Computed values

Formula; Space group; System; Method; Remark; Result
Rh4CuAl5; P4/mmm; -; PET-OMat-S (machine-learned potential); without LO-TO splitting; highest Γ-point phonon frequency 386 cm^-1
C7H9NO6S; P-1; at 1.5 GPa; rVV10; -; min. optical phonon freq. at Γ (imag. as negative) 52.56 cm^-1
trigonal MnSrF6; P312; -; SCAN; doubtful; hole effective mass mh* harmonically averaged over directions 5.003 m0
V2AlC MAX phase; P63/mmc; -2.4% biaxial strain in the (11-20) plane; vdW-DF2; -; volume 12.1 Å³/atom
tetragonal SnCd2SiP4; I-4; -; PET-OMAD-S (machine-learned potential); -; "second-order elastic constant C44 42.62 GPa; Voigt-Reuss-Hill Poisson ratio ν_VRH 0.304; polycrystalline longitudinal sound velocity 5.067 km/s; polycrystalline transverse sound velocity 2.691 km/s; Debye characteristic temperature from elastic data 315.1 K"
trigonal Al2In4NAs5; P3m1; -3% (0001) biaxial strain; DFT-PBEsol; -; volume 23.1 Å³/atom
tetragonal TiSc2SrO6; P4/mmm; -; MACE-MPA-0 (machine-learned potential); -; E_f -2.69 eV per atom
rhombohedral Ru5W2; R-3m; -; DFT (r2SCAN); -; volume 14.3 Å³/atom
monoclinic Pb6SSeTe4; Cm; -3% (100) biaxial strain; DFT (r2SCAN); -; "energy relative to the unstrained structure 19.72 meV/atom; average of the two in-plane principal stresses (tension taken as positive) -3.535 GPa"
Ti3Co13; P-6m2; at 4 GPa; DFT-PBEsol; -; magnetic moment 0.88 μ_B/atom
trigonal Ti2WTa3C6; P-3m1; +1% uniaxial strain parallel to [11-20]; hybrid DFT (HSE06); -; computed bandgap 0.00 eV
PtCd15; P-6m2; -; DFT-PBEsol; -; density of states within about 0.4 eV of the Fermi energy 0.244 states/eV per atom